Simulation summary

crystal & space group & theory & remark & formation enthalpy [eV per atom] \\
\hline
PbCdSn2Se4 & I4/mmm & PBEsol & - & -0.46 \\
Lu2NO & R-3m & HSE06 & doubtful: it includes the strain energy of another functional's geometry & -2.42 \\
Rb2KNF6 & Fm-3m & LDA & - & -1.83 \\
inverse Heusler Mn2CoAl & - & WC & doubtful: it includes the strain energy of another functional's geometry & -0.26 \\
Cu5AgNi2 & I4/mmm & r2SCAN & - & 0.09 \\
Zr2TaMn3 & P4/mmm & PBEsol & - & -0.13 \\
PbMg4S3Se2 & I4mm & WC & doubtful: it includes the strain energy of another functional's geometry & -1.22 \\
Cd2Be3O5 & I-4m2 & HSE06 & - & -1.92 \\
In2CuAu3Sn3 & P3m1 & PET-OMat-S (machine-learned potential) & - & -0.14 \\
Ag3HgSe2 & R32 & HSE06 & doubtful: it includes the strain energy of another functional's geometry & -0.05 \\
TiMoFe & Imma & PBEsol & - & -0.11 \\
In2Al4P3Bi3 & P3m1 & HSE06 & doubtful: it includes the strain energy of another functional's geometry & -0.20 \\
Hf2NbGe2 & P4/mbm & optB88-vdW & doubtful: it includes the strain energy of another functional's geometry & -0.60 \\
MnSnNi6 & P4/mmm & MACE-MPA-0 (machine-learned potential) & - & -0.15 \\
Cs4KCuO2Te & P4/mmm & SCAN+rVV10 & - & -1.21 \\
NiIn4 & I4/mmm & r2SCAN & - & -0.01 \\
ordered Hf0.5Ti0.5SiC2 & P3m1 & LDA & doubtful: it includes the strain energy of another functional's geometry & -0.11 \\
CoCuSb & F-43m & LDA & - & 0.24 \\
CoCuAl5 & R3m & RPA@PBEsol & doubtful: it includes the strain energy of another functional's geometry & -0.11 \\
AgNiS2 & P63/mmc & MACE-MPA-0 (machine-learned potential) & - & -0.19 \\
Mg3CdZn2S6 & Cm & PET-MAD-S 1.6 (machine-learned potential) & - & -1.31 \\
AgTaNbSb3 & I212121 & r2SCAN & - & -0.05 \\
CeRhCoSnSi & Imm2 & PBEsol & - & -0.67 \\
CdGePAs & P1 & PBEsol & - & -0.07 \\